First-principles data

## GeSe₂ (germanium diselenide) (space group Ibam, #72)
r2SCAN and r2SCAN+rVV10 results
high-frequency dielectric constant: 5.78
ε0 − ε∞: 1.64
refractive index n: 2.40
n_max − n_min: 0.598
sub-bandgap reflectance: 0.170
high-frequency polarizability α∞: 12.8 Å³ per formula unit
measured: GeSe2 (phase not stated): refractive index 2.65 (at 589 nm, least principal value)

## Zn2AuGaTe4 (space group I-42m)
HSE results
high-frequency dielectric constant: 9.13
refractive index n: 3.02
n_max − n_min: 0.037
sub-bandgap reflectance: 0.253
high-frequency polarizability α∞: 40.1 Å³ per formula unit

## As₂Se₃ (arsenic triselenide) (space group R3̄m, #166)
r2SCAN and r2SCAN+rVV10 results
high-frequency dielectric constant: 27.8
refractive index n: 5.27
n_max − n_min: 1.914
sub-bandgap reflectance: 0.464
high-frequency polarizability α∞: 24.8 Å³ per formula unit
max. polar LO freq.: 237 cm-1
measured: As2Se3 (amorphous): refractive index 2.81 (at 1560 nm, fiber core glass); As2Se3 (phase not stated): electronic permittivity 10.5 (along a, 300 K)

## ε-silver vanadium oxide
r2SCAN+SOC results
remark: The undoped crystal's own electrons and holes change the coefficient by 10 μV/K or more up to 10¹⁸ per cm³ at 600 K and up to 10²⁰ at 900 K, and the second set's often at heavier doping and lower temperature too. Those values, of which some even have their sign reversed, hang on the gap, and on giving electrons and holes the same relaxation time. r2SCAN usually makes a gap too narrow. HSE06 gives these bands a gap of 1.87 eV
intrinsic carrier concentration at 600 K: 3.6e+17 per cm³
intrinsic carrier concentration at 900 K: 8.1e+18 per cm³

## BaMoO₄ (barium molybdate) (space group I4₁/amd, #141), positive charge carriers (holes)
HSE06+SOC results
S (900 K, doping 1e+18 cm⁻³): 880 μV/K
S (900 K, doping 1e+19 cm⁻³): 682 μV/K
S (900 K, doping 1e+20 cm⁻³): 484 μV/K
S (900 K, doping 1e+21 cm⁻³): 285 μV/K

## Lu₃Se₄O₁₂F (space group P6₃, #173)
r²SCAN results
rms thermal displacement of F atoms parallel to c at 298 K: 0.105 angstrom
298 K rms displacement ⟨u_⊥c²⟩^(1/2) of fluorine atoms: 0.099 angstrom

## ordered Sn₀.₂₅Ge₀.₇₅S (space group Pm, #6)
r2SCAN+rVV10 results
vibrational free energy at 50 K: 31 meV/atom
vibrational free energy at 100 K: 27 meV/atom
vibrational free energy at 200 K: 6 meV/atom
vibrational free energy at 298 K: -25 meV/atom
vibrational free energy at 600 K: -163 meV/atom
vibrational free energy at 1000 K: -405 meV/atom

## Mo₂NdTlO₈ (space group P4/nnc, #126)
r²SCAN results
atomic volume: 15.8 Å³/atom